Calculated properties

| formula | symmetry | functional | highest polar longitudinal optical phonon frequency [cm^-1] |
|---|---|---|---|
| LiCa3OsO6 | R-3c | r2SCAN and HSE06 | 734 |